Compound & Space group & Functional & Work function φ [eV] \\
\hline
NbTaC2 (10-10) & P63/mmc, hexagonal & r2SCAN meta-GGA & 3.4 \\
Pt3W (112) & I4/mmm, tetragonal & r2SCAN meta-GGA & 5.4 \\